Computed values

Task: estimate the PBEsol result for tetragonal cesium gold bromide Cs5AuBr4 in I4/mmm.
Answer: ΔEf -1.55 eV atom⁻¹

Q: What does LDA give for Cd2MgZn3O6 in P1 (remark: doubtful: it includes the strain energy of another functional's geometry)?
A: The ΔEf is -1.85 eV atom⁻¹.